First-principles data

compound & symmetry & system & functional & remark & charge-state +3 formation energy (EF at the VB maximum) [eV] & charge-state +2 formation energy (EF at the VB maximum) [eV] & E_form (EF at midgap) [eV] \\
\hline
zincblende indium antimonide & F-43m, cubic & interstitial tantalum, optimal growth conditions for doping, Ta at -0.11 eV on a chemical-potential scale where the pure element is 0 & r2SCAN+rVV10 with HSE06 band edges & an unsure finite-size correction; a lower state may be missing; not checked against measurements & 3.37 & 3.04 & 3.40 \\